PBEsol gives monoclinic In4LaS12Y3 [Pm, no. 6] (remark: doubtful: the cell and its end members may not have kept one structure) a mixing energy relative to YInS3 and LaInS3 in the Pnma structure of 1.870 meV per atom.